{"formula": "amorphous form of InGaZnO4", "case": "O atom (bonded to 1 In and 2 Ga; 2.43 Å from the defect) at an O vacancy (charge +2; the missing O was bonded to 3 In and 1 Ga; nearest metals Ga at 2.1 Å, In at 2.3 Å, In at 2.4 Å, In at 2.5 Å and Zn at 3.1 Å)", "xc": "LAK on r²SCAN geometries", "remark": "such values missed their lab check; a learned potential made the glass; includes a lasting rearrangement of the glass", "¹⁷O quadrupole coupling constant (C_Q) [MHz]": 6.70}